DFT results

## NbMo₃S₂Se₆ (#8), neutral antisite Se on the Mo sublattice (site 1 of 3), pure-element reservoirs, 24-atom supercell
mBEEF results
remark: doubtful: it includes the strain energy of another functional's geometry
formation energy E_f: 5.47 eV